Computed values

According to PET-MAD-S 1.6 (machine-learned potential), the V_{Zn}× defect (9-fold site) in Sr3Zn8Ga3 in P-1 (28-site supercell, all Δμ = 0 relative to the elemental phases) (remark: doubtful: a label or description may not fit the structure that was computed) has a defect formation enthalpy ΔHf of 0.68 eV.

According to DFT (PBEsol), the Cu_{Zr}× defect in Zr4NiCu in P4/mcc (24-site supercell, all Δμ = 0 relative to the elemental phases) has a defect formation enthalpy ΔHf of 0.75 eV.

At the r2SCAN meta-GGA level, the S_{i}× defect in Cd2Zn2S3Se in Fmm2 (32-site supercell, all Δμ = 0 relative to the elemental phases) shows a defect formation enthalpy ΔHf of 1.48 eV.

At the DFT (PBEsol) level, the V_{Sr}× defect in Sr2CaMoN4 in Pmn21 (32-site supercell, all Δμ = 0 relative to the elemental phases) shows a defect formation enthalpy ΔHf of 5.73 eV.